Within ωB97X-D3(BJ), the post-reaction complex of the ligand exchange RuH(O)F₃ + SiH₄ → RuH₂(O)F₂ + SiH₃F in the gas phase (spin singlet) is found to have a Hirshfeld group charge Q of the atoms originating from the first reactant of -0.17 e.

Within ωB97X-D3(BJ), the reactant complex of the gas-phase oxidative addition Ru(PhEt) + HBr → RuH(PhEt)Br (triplet; PhEt: ethylbenzene) is found to have a Hirshfeld group charge Q of the atoms originating from the first reactant of -0.14 e and a net spin population on the first reactant fragment of 1.91.